Within DFT (LDA), RhNiSi$_{4}$ in R$\bar{3}$m is found to have a density of states within about 0.2 eV of the Fermi level of 0.186 states/eV per atom.
Within MACE-MPA-0+D3(BJ) (machine-learned potential), KNa2Sc3Se6 in Cm is found to have a formation energy of -1.63 eV/atom.